[HSE06] B₀.₂₂₂Al₃.₇₇₈C₃ in R3̄m, randomly mixed alloy: theoretical band gap = 2.22 eV